DFT results

compound  system  method  remark  length of the new As-Ge bond in the product [Å]  length of the new H-Si bond in the product [Å]
Si0.5Ge0.5(100)-2×1 surface with one hydrogen atom bonded to each end of every dimer  reaction AsH3 → AsH2* + H* (opening one of the surface's Si-Ge bonds), slab cell with a surface area of 1.22 nm²  r²SCAN+rVV10  one random arrangement of the alloy  2.45  1.49